Simulation summary

copper zinc gallium sulfide Cu2ZnGa2S5 [#8] by DFT-PBEsol -> volume 18.5 Å^3/atom
cadmium zinc telluride Cd3Zn2Te5 [#8] by TM (remark: doubtful: it includes the strain energy of another functional's geometry) -> E_f -0.33 eV/atom
C2H6Hg [P21/c], at 2 GPa by r2SCAN+D3(BJ) -> me* 0.83 m0
As2TeSeBr2 [Pm] by HSE06+D3 -> calculated direct band gap 1.363 eV
intermetallic CuCoPtPd [#47] by DFT (r2SCAN) (remark: doubtful) -> mean carrier speed at the Fermi energy 4.597 10⁵ m/s
nickel vanadium oxide NiVO4 [#13] by DFT (r2SCAN) -> cell length a 4.311 Å, length of lattice vector b 5.373 Å, c-axis length 4.793 Å, ρ 5.194 g/cm³, mean NN distance 1.825 Å, ∠(a, c) of the conventional cell 90.91 degrees
tin platinum sulfide Sn2PtS6, 2D sheet by MS0 -> E_f -0.43 eV/atom
intermetallic Hf2Co2Au [#127] by PET-OMat-S (machine-learned potential) -> E_f -0.46 eV/atom
potassium tetrachloroaurate(III) (KAuCl4) [#14], +1.6% uniaxial deformation along [010] by DFT-PBEsol -> calculated direct band gap 1.400 eV
potassium sodium strontium chloride KNaSr2Cl6 [#146], (10-10) in-plane biaxial strain of -1.6% by PET-OMAD-S (machine-learned potential) -> volume 30.0 Å^3/atom
Pb2SnSSe2 [#44] by PET-OMat-S (machine-learned potential) -> lowest optical-branch frequency at the BZ center (negative for an imaginary mode) -34.43 cm-1
intermetallic TaW2Ru [#225] by r2SCAN+SOC -> electronic DOS in a window of about ±0.2 eV centered on the Fermi energy 0.821 states/eV per atom, mean carrier speed at the Fermi energy 3.503 10⁵ m/s
Y2PbSi [Amm2], on the lattice of Y2SiGe by hybrid DFT (HSE06) -> calculated band gap 0.00 eV
lithium ytterbium silver antimonide LiYbAg2Sb2 [#164], (0001) in-plane biaxial strain of +3% by DFT (r2SCAN) -> perpendicular strain ε⊥ along the (0001) normal -2.487 %
CoAu2AgIn2 [R3m] by DFT (r2SCAN) (remark: doubtful) -> electronic DOS in a window of about ±0.2 eV centered on the Fermi energy 0.456 states/eV per atom, spin polarization near EF -17.71 %
intermetallic AuCu5 [#189] by PET-MAD-S 1.6 (machine-learned potential) -> Hill-averaged shear modulus GH 43.70 GPa, E_VRH 118.5 GPa, C11 200.0 GPa, C12 122.3 GPa, C13 91.19 GPa, C33 225.8 GPa
tetragonal thallium indium ditelluride [#140], (100) in-plane biaxial strain of -2% by DFT (LDA) -> calculated band gap 0.48 eV; vs experimental value: unstrained TlInTe2 (I4/mcm): band gap 0.86 eV (indirect)
CrP2Se6 [R3], +3% biaxial strain in the (0001) plane, other dimensions held by hybrid DFT (HSE06) -> net magnetization 0.22 μB/atom
Pb3Sn3Se4Te2 [#12] by PET-OMAD-S (machine-learned potential) (remark: without LO-TO splitting) -> ω_max(Γ) 136 cm-1
Ti2SSe3 [#8] by hybrid DFT (HSE06) -> calculated band gap 0.43 eV
intermetallic ZrFeZn5 [#123] by PBEsol+SOC -> electronic DOS in a window of about ±0.2 eV centered on the Fermi energy 0.687 states/eV per atom, maximum atom-resolved spin moment 2.191 μ_B, maximum absolute local orbital moment 0.088 μ_B
intermetallic TiV2W [#71], (100) in-plane biaxial strain of -3% by vdW-DF3-opt2 -> electronic DOS in a window of about ±0.2 eV centered on the Fermi energy 1.423 states/eV per atom, mean carrier speed at the Fermi energy 2.983 10⁵ m/s
Y3ScIn4O12 [Pm] by DFT (LDA) (remark: doubtful: it includes the strain energy of another functional's geometry) -> E_f -2.80 eV/atom
intermetallic PtCu6Pb [#187] by r2SCAN-L (remark: doubtful: it includes the strain energy of another functional's geometry) -> E_f 0.06 eV/atom
α-quartz silicon dioxide by DD-r2SCANH -> calculated band gap 10.32 eV; vs experimental value: band gap 8.9 eV (hexagonal, direct)
RbCuCoTe2 [I-4m2] by HSE12 -> net magnetization 0.60 μB/atom
intermetallic FeIr6Cu [#123] by LAK -> net magnetization 0.73 μB/atom
B5AlN4P2 [#146], under biaxial strain of +1% in the (0001) plane, other dimensions fixed by AM05 -> hole effective mass (harmonic mean over directions) 0.869 m0
cesium thallium magnesium antimonide CsTlMg2Sb2 [#164] by TASK -> me* 0.19 m0
hafnium iron oxide HfFe2O [#65], up-up-down magnetic order by hybrid DFT (HSE06) -> calculated band gap 0.00 eV
HfSnSe2Te2 [P3m1], at 1.5 GPa by r2SCAN+D3(BJ) -> volume 27.4 Å^3/atom
C12H16NiO2S8 [#2], at a pressure of 4 GPa by DD-r2SCANH -> calculated band gap 1.08 eV